First-principles data

Au4Li3 [No. 71]; PBEsol; formation energy -0.46 eV atom⁻¹
Au2ZnGa3 [No. 224]; PBEsol; formation energy -0.22 eV atom⁻¹